V(Rh)^{0} in RhO2 [P42/mnm, tetragonal] (24-atom cell, O-rich) was studied in SevenNet-l3i5 (machine-learned potential), where its formation energy equals 3.15 eV.

Within DFT-PBE, V(Ni)^{0} in NiFe [R-3m, rhombohedral] (32-atom cell, Ni-rich) (remark: doubtful: it includes the strain energy of another functional's geometry) is found to have a formation energy of 1.99 eV.

V(Al)^{0} (site 1 of 5) in InAl5P6 [P3m1, trigonal] (48-atom cell, from the pure elements) was studied in RPBE (remark: doubtful: it includes the strain energy of another functional's geometry), where its formation energy equals 4.35 eV.

V(Sb)^{0} in rhombohedral Sb (32-atom cell, from the pure elements) was studied in MACE-MPA-0 (machine-learned potential), where its formation energy equals 1.11 eV. Experiment gives Sb (rhombohedral, R-3m) a vacancy formation energy of 1.4 eV.

V(Ge)^{0} (next to 4 Si) in Ge2Si [I-4m2, tetragonal] (30-atom cell, Si-rich) was studied in DFT-PBEsol (remark: doubtful: it includes the strain energy of another functional's geometry), where its formation energy equals 3.68 eV.

Within DFT-PBEsol, V(Ti)^{0} (next to 2 Pt and 6 Si) in Ti4Pt3NiSi8 [Pm, monoclinic] (32-atom cell, from the pure elements) (remark: doubtful: it includes the strain energy of another functional's geometry) is found to have a formation energy of 2.29 eV.

Te(i)^{0} in ScTaGe2Te2 [P4mm, tetragonal] (24-atom cell, from the pure elements) was studied in DFT-PBEsol, where its formation energy equals 6.14 eV.

Within DFT-PBEsol, a neutral Li interstitial in Si2CGe [R3m] (32-atom cell, from the pure elements) (remark: doubtful: it includes the strain energy of another functional's geometry) is found to have a formation energy of 1.18 eV.

V(C)^{0} in rock-salt TiC (32-atom cell, Ti-rich) was studied in DFT (LDA) (remark: doubtful: it includes the strain energy of another functional's geometry), where its formation energy equals -0.95 eV.

Within DFT-PBE, H(i)^{0} in ordered Ge0.3Si0.7 [P1, triclinic] (30-atom cell, Ge-rich) is found to have a formation energy of 1.55 eV.

P(i)^{0} in ordered GaP0.75As0.25 [Amm2, orthorhombic] (32-atom cell, from the pure elements) was studied in WC (remark: doubtful: it includes the strain energy of another functional's geometry), where its formation energy equals 3.52 eV.

Within PET-OMat-S (machine-learned potential), Ag(Bi)^{0} in K2AgBi [Cmcm, orthorhombic] (32-atom cell, from the pure elements) is found to have a formation energy of 1.89 eV.